Calculated properties

Compound  Symmetry  System  Method  Result
Hf4S5Se2Te  #8  neutral vacancy on the S sublattice (V_S) (site 2 of 5), 24-atom supercell, referenced to the pure elements  r2SCAN+D3(BJ)  defect formation energy 4.83 eV
A15 Nb3Au  -  Pt incorporated on the Nb sublattice (Pt_Nb), 1-in-24 replacement  DFT (PBEsol)  substitution energy -0.87 eV
Zr4ZnO2  #11  neutral vacancy on the Zn sublattice (V_Zn), 28-atom supercell, referenced to the pure elements  PET-OMat-S (machine-learned potential)  defect formation energy 1.30 eV
In3PSb2  #164  -  r2SCAN+SOC  density of states within about 0.4 eV of the Fermi level 0.459 states/eV per atom
Pd8InSn2(0 0 1) surface  #71  d_slab = 12.1 Å  DFT (PBEsol)  work function 4.81 eV
BaSr7Pd2Au6  Fmm2  -  MACE-MPA-0 (machine-learned potential)  shear modulus (Hill average) 16.89 GPa; Young's modulus (Hill average) 43.65 GPa; highest zone-centre vibration of the computed cell 115.2 cm⁻¹; energy of mixing from Sr4PdAu3 and Ba4PdAu3 in the Pmm2 structure 2.817 meV/atom; Poisson's ratio (Hill average) 0.292; longitudinal speed of sound in a polycrystal 2.798 km/s
LaYRu4  #216  neutral Ru-on-Y antisite (Ru_Y), simulation box of 24 atoms  r2SCAN meta-GGA  density of states within about 0.4 eV of the Fermi level 1.366 states/eV per atom
GeC  P2/m  sheet, 2 layers  HSE06+D3(BJ)  electron affinity 4.26 eV